Computed values

compound  system  theory  remark  defect level (+1/0) above EV of a-La2O3 [eV]
an O vacancy with 2 N in place of 2 O beside it near the interface of amorphous La2O3 on amorphous SiO2  1.8 Å into the amorphous La2O3 from interface 1  hybrid DFT (HSE06)  one site in one model; a metastable level; involves a charge at which two N have bonded as N2 or its anion; the defect moves or rebonds away from this site; includes a wider rearrangement of the stack; this method missed its lab check  2.56